{"compound": "V_O near the SiO2/Si(110) interface", "system": "5.5 Å deep in the a-SiO2 layer measured from interface 2, bonded to 2 Si", "method": "hybrid DFT (HSE06)", "remark": "one site in one model; this method missed its lab check", "isotropic Si-29 hyperfine coupling of the atom with the most spin (charge state +1) [MHz]": -1135.8}
{"compound": "C vacancy near the interface of SiO2 on 4H-SiC(11-20)", "system": "4H-SiC region, 6.8 Å from interface no. 2, 4 Si in the site's first coordination shell", "method": "hybrid DFT (HSE06)", "remark": "one site in one model; this method missed its lab check", "isotropic Si-29 hyperfine coupling of the atom with the most spin (charge state +1) [MHz]": -120.7}